Computed values

m-ZrO₂(1̄11) carrying 2.3 terminal OH/nm², 2.3 bridging OH/nm² and 2.3 H₂O/nm², reaction O-H* + MgCp2 → O-Mg(C5H5)* + CpH (first ligand exchange), A = 1.33 nm² per surface cell
functional: r2SCAN+rVV10
H-C distance at the transition state (a bond that the reaction forms): 1.43 Å
Mg-O distance at the transition state (a bond that the reaction forms): 1.96 Å
O-H distance at the transition state (a bond that the reaction breaks): 1.23 Å
Mg-C distance at the transition state (a bond that the reaction breaks, shortest of 5): 2.39 Å
Mg-C distance at the transition state (a bond that the reaction breaks, longest of 5): 3.33 Å
lower bound on the transition state's imaginary frequency: 957 cm-1

low-cristobalite SiO₂(101) with 4.9 single silanol groups per square nanometre, reaction O-Mn(C5H5)* + NH3 → O-Mn(NH2)* + CpH (co-reactant's ligand exchange; following O-H* + MnCp2 → O-Mn(C5H5)* + CpH; the grafted Mn is bonded to one O and one OH of the surface), A = 1.63 nm² per surface cell
functional: r2SCAN+rVV10
remark: the reference surface isn't in its lowest form
H-C distance at the transition state (a bond that the reaction forms): 1.29 Å
Mn-N distance at the transition state (a bond that the reaction forms): 2.04 Å
N-H distance at the transition state (a bond that the reaction breaks): 1.54 Å
Mn-C distance at the transition state (a bond that the reaction breaks, shortest of 5): 2.40 Å
Mn-C distance at the transition state (a bond that the reaction breaks, longest of 5): 3.08 Å
lower bound on the transition state's imaginary frequency: 794 cm-1